{"compound": "reaction of SiI(CH₃)₃ with HI to form SiI₂(CH₃)₂ and CH₄ in the gas phase", "method": "transition-state theory with Eckart tunneling on r²SCAN-D4//ωB97X-D3(BJ)", "remark": "the same calculation in ωB97M-V missed its lab check on rates", "log10 of the rate constant in cm³ molecule⁻¹ s⁻¹ (100 °C, high-pressure limit)": -33.2, "log10 of the rate constant in cm³ molecule⁻¹ s⁻¹ (200 °C, high-pressure limit)": -29.0, "log10 of the rate constant in cm³ molecule⁻¹ s⁻¹ (300 °C, high-pressure limit)": -26.3, "log10 of the rate constant in cm³ molecule⁻¹ s⁻¹ (400 °C, high-pressure limit)": -24.4}